DFT results

formula, case, method, remark, electric quadrupole coupling constant C_Q of the O-17 nucleus [MHz], η (EFG)
amorphous InGaZnO4 quenched at 3 K/ps, "O atom (bonded to 2 Ga and 1 Zn; 2.65 Å from the defect) at interstitial H (charge +1; as a hydroxyl; nearest metals Ga at 2.4 Å, In at 2.6 Å, Zn at 2.7 Å, Zn at 2.7 Å and Ga at 2.9 Å)", r²SCAN, such values missed their lab check; a learned potential made the glass, 4.86, 0.28